- gas-phase dissociative ionization e⁻ + Ga(C5Me5)Me → Ga(C5Me5)⁺ + CH3 + 2 e⁻: B2GP-PLYP-D3(BJ)//ωB97X-D3(BJ) (remark: not checked against measurements; a structure keeps a stray imaginary mode) thermochemical threshold energy at 0 K 7.49 eV
- R-stacked bilayer of trigonal prismatic WS2 with the top-layer anions directly above the bottom-layer metal atoms, stacking read from the bottom up, capitals denote anions, perpendicular displacement field D/ε0, positive from bottom to top, ions clamped: rev-vdW-DF2 (remark: not checked against measurements) out-of-plane electronic polarizability per area over ε0 (slope of the potential step against the field) 10.38 Å